Simulation summary

We ran SOGGA on the (110) surface of CaPb (P4/mmm) (10.1 Å film) (remark: doubtful) and found that its average DOS within approximately ±0.2 eV of the Fermi level is 0.494 states/eV per atom.
When a Cu-for-Fe substitution (site 2 of 3) in Fe3Co5Pd2 (#156) (11.1% Cu) is calculated with DFT (PBEsol), the unit-cell parameter a is 2.565 Å, the c lattice constant is 20.49 Å, the ⟨d_NN⟩ (dopant site, 12-fold coordination) is 2.551 Å and the change in cell volume per atom is -0.040 %.
We ran HSE06 hybrid DFT on an Al-for-In substitution (site 3 of 3) in Sc4In3N7 (#44) (1 in 6) (remark: doubtful: it includes the strain energy of another functional's geometry) and found that its ΔE_sub is -2.6 eV.
We ran r2SCAN meta-GGA on Ba2AgZn3In4 (#115) and found that its unit-cell parameter a is 4.778 Å and its c lattice constant is 11.36 Å.
When the (110) surface plane of Ca2Ti3O8 (#12) (10.4 Å film) is calculated with rigid-ion Morse (force field), the specific surface energy is 1.3 J/m².
We ran DFT-LDA on the (010) surface plane of SrCu2In5 (#12) (7.8 Å film) (remark: doubtful: it includes the strain energy of another functional's geometry) and found that its specific surface energy is 0.9 J/m².
When a Si-for-Sb substitution in Gd3Cu3Sb4 (#220) (1 in 16) is calculated with HSE06 hybrid DFT, the total spin moment per cell is 83 μ_B and the maximum atom-resolved spin moment is 6.894 μ_B.
We ran MACE-MPA-0 (machine-learned potential) on ZrV4Ru5 (P4/mmm) and found that its mean atomic volume is 15 Å³ per atom.
When a Se-for-Hg substitution in HgO (#154) (1 in 12) is calculated with HSE06 hybrid DFT, the calculated ε(lowest unoccupied) − ε(highest occupied) is 1.160 eV.
When a C-for-O substitution (3-fold site) in M-type YTaO4 (6.25% C) is calculated with DFT (PBEsol), the total spin moment per cell is 2 μ_B and the maximum atom-resolved spin moment is 0.948 μ_B.
We ran HSE06 hybrid DFT on HgZnO2 (#166) and found that its calculated lowest direct bandgap is 2.315 eV.
When a (110) film of Co4Ni (about 8 Å thick ({210} on the underlying cubic axes), with Cu for the outermost Co) is calculated with PBEsol+DMFT, the largest local d moment surviving at long times in the paramagnet is 1.327 μ_B, the maximum instantaneous local moment of a d shell is 1.750 μ_B and the quasiparticle mass renormalization is 2.799.
When the (010) surface plane of LaSeO3F (#11) (11.1 Å film) is calculated with HSE06 hybrid DFT (remark: doubtful: the cells may differ in a second way, such as a distortion that only some of them made, so their differences needn't come from the stated change), the ionization potential (IP) is 7.3 eV.
We ran LAK on a neutral Cu vacancy in AuCu4In (F-43m) (24-atom cell) and found that its average DOS within approximately ±0.4 eV of the Fermi level is 0.319 states/eV per atom.
We ran r2SCAN meta-GGA on Cd substituting for Al (site 3 of 5) in ZnGa3Al12 (P4/mmm) (1 in 24) and found that its ΔE_sub is 0.6 eV.
We ran PET-OMAD-S (machine-learned potential) on Zn2PAs3 (#36) and found that its mean atomic volume is 21 Å³ per atom.
When Hf2N2O (#11) is calculated with r2SCAN meta-GGA, the formation energy is -2.4 eV/atom.
We ran HSE06 hybrid DFT on a S-for-O substitution (next to 2 Ta) in Ba2FeTaO6 (#123) (1 in 24) (remark: not the ground state; doubtful) and found that its total spin moment per cell is 20 μ_B.
When the (11-20) surface plane of LiNbO3-type MgSnO3 (5.3 Å film) is calculated with HSE06 hybrid DFT, the average nearest-neighbor distance is 1.979 Å, the geometric slab thickness excluding atomic radii is 4.556 Å and the smallest interatomic separation is 1.904 Å.
When a neutral N interstitial in IrCo2Al4 (R-3m) (28-atom cell) is calculated with optB88-vdW, the average DOS within approximately ±0.4 eV of the Fermi level is 0.571 states/eV per atom.
When CaHgO2 (P63/mmc) is calculated with DFT (PBEsol), the single-crystal elastic constant C13 is 56.51 GPa, the single-crystal elastic constant C33 is 257.1 GPa, the single-crystal elastic constant C44 is 4.35 GPa and the ν (Hill average) is 0.388.
When the (110) surface of CaIrGaSn (Cmc21) (11.8 Å film) is calculated with HSEsol+SOC, the calculated bandgap is 0.0 eV.
We ran r2SCAN meta-GGA on the (100) surface of In2Ga3As3Sb2 (Imm2) (4.2 Å film) and found that its ionization potential (IP) is 5.2 eV.
When a neutral Ni vacancy (site 1 of 3) in Ni5O8 (#12) (26-atom cell) is calculated with r2SCAN meta-GGA (remark: not the ground state), the average outward displacement of the defect's nearest neighbors is 0.106 Å and the largest displacement of a host atom is 0.208 Å.